First-principles data

According to HISS, an O vacancy near the interface of amorphous Al2O3 on β-Ga2O3(-201) (3.3 Å into the β-Ga2O3 from interface 1, at a site bonded to 3 Ga) (remark: one site in one model; shallow levels aren't counted) has a stable charge state q for EF at valence-band maximum of β-Ga2O3 of 2 e and a favored defect charge state with the Fermi level at EC of β-Ga2O3 of 0.00 e.

At the TASK level, an O vacancy near the interface of amorphous SiO2 on β-Ga2O3(010) (1.5 Å into the amorphous SiO2 from interface 1, at a site bonded to 2 Si) (remark: one site in one model; shallow levels aren't counted; includes a wider rearrangement of the stack) shows a stable charge state q for EF at valence-band maximum of β-Ga2O3 of 2 e and a favored defect charge state with the Fermi level at EC of β-Ga2O3 of 0.00 e.